Compound; Case; Method; Remark; Energy of the transition state relative to the neutral passivated site alone and an electron at the conduction edge of 4H-SiC [eV]; Energy of the final state relative to the neutral passivated site alone and an electron at the conduction edge of 4H-SiC [eV]
Si dangling bond bonded to two C atoms and one N atom near the interface between nitrided SiO₂ and 4H-SiC(112̄0); 0.6 Å into the 4H-SiC from interface 2, total charge -1, reaction: Si-H → H in one of that atom's back bonds; HISS; "one path at one site in one model; the bonds that change differ from those named; the same calculation in HSE06 missed its lab check"; 3.11; 2.74